Task: estimate the r2SCAN with HSE06 band edges result for Mn replacing Zn in WZn3N4 in Pmn21 (4b (0.25, 0.33, 0.5), μ_i set by the competing phases the host would decompose into).
Answer: defect formation energy at the valence band maximum (q = +2) -1.31 eV, defect formation energy at the valence band maximum (q = +1) -0.66 eV and defect formation energy at the valence band maximum (q = 0) 0.34 eV

Q: What does r2SCAN with HSE06 band edges give for the O self-interstitial in TaLi7O6 in R3 (growth conditions giving the lowest defect formation energy)?
A: The defect formation energy at the valence band maximum (q = +2) is 0.21 eV and the defect formation energy at the valence band maximum (q = +1) is 1.00 eV.

Task: estimate the r2SCAN with HSE06 band edges result for Nb on W's site in Ba2CaWO6 in I4/m (in the growth that favours it most) (remark: further charges may be stable).
Answer: defect formation energy at the valence band maximum (q = -1) 2.02 eV

Task: estimate the r2SCAN with HSE06 band edges result for interstitial Ba in Ba3Hf2O7 in I4/mmm (in the growth that favours it most).
Answer: defect formation energy at the valence band maximum (q = +2) -3.65 eV

Task: estimate the r2SCAN with HSE06 band edges result for Fe replacing Sc in Al4Sc2Sr6O15 in C2 (growth conditions giving the lowest defect formation energy).
Answer: defect formation energy at the valence band maximum (q = +2) -1.11 eV and defect formation energy at the valence band maximum (q = +1) -0.54 eV

Task: estimate the r2SCAN with HSE06 band edges result for Cl on O's site in BaGeO3 in P212121 (site 4a at 0.24 0.62 0.68, in the growth that favours it most).
Answer: defect formation energy at the valence band maximum (q = +1) -1.67 eV

Task: estimate the r2SCAN with HSE06 band edges result for Eu on Tm's site in Tm4O4(BO3)Cl in P21/c (site 4e at 0.32 0.61 0.78, in the growth that favours it most).
Answer: defect formation energy at the valence band maximum (q = +1) -0.42 eV and defect formation energy at the valence band maximum (q = 0) 0.26 eV

Q: What does r2SCAN with HSE06 band edges give for Zr replacing Hf in cotunnite hafnia in Pnma (growth conditions giving the lowest defect formation energy) (remark: further charges may be stable)?
A: The defect formation energy at the valence band maximum (q = 0) is 0.39 eV.